Calculated properties

Q: What does r²SCAN give for Ru substituting for Al at the asymmetric 52.2° grain boundary (3 -4 0)/(2 -11 10) (Σ75) in CsCl-type RuAl (lowest arrangement found, 3.0 antisite atoms per nm²) (remark: not checked against measurements)?
A: The segregation energy averaged over the antisite atoms (from a substitutional site in bulk RuAl, negative = favourable) is -0.44 eV.

Task: estimate the r²SCAN result for a cobalt-for-tantalum substitution in TaB2 (tantalum diboride) [P6/mmm].
Answer: Co Bader charge 0.23 e, Co magnetic moment 0.0 Bohr magnetons, Ω_rel -0.8 Å^3 and nearest Co–B separation 2.02 Å

Task: estimate the DD-PBE0 on HSE06 geometries result for the nitrogen self-interstitial in wurtzite gallium nitride [P6_3mc] (charge 0, spin 1/2, about Cs symmetry, nucleus: Ga with 4 N at 1.90 to 1.93 Å, 1.9 Å from the atom with the most spin).
Answer: CQ(⁶⁹Ga) 13.6 MHz and net spin within the atom's Voronoi cell 0.005 electrons

Task: estimate the r2SCAN+rVV10 result for the reaction Mo(CO)6 → MoC6O6(NH2)* (in which the surface's Si-N bond parts, with what it took from the surface in brackets) at a full inhibitor layer of hexafluoroacetylacetone (enol) (bound by Hhfac + NH2* → C5HO2F6* + NH3; 1.7 per nm²) on a-Si3N4 with 4.3 NH2/nm² and 4.3 NH/nm² (supercell area of 1.16 nm²) (remark: not checked against measurements; its edge-sharing tetrahedra may be unusually reactive; one patch of a glass that a learned potential made; the slab has a lower form).
Answer: transition-state energy referenced to the reactants at infinite separation 1.21 eV, Ea from the adsorbed state 1.74 eV, ΔETS = ETS(with inhibitor) − ETS(without inhibitor), best site on each surface 0.21 eV and reaction energy from the separated reactants to the adsorbed products -0.12 eV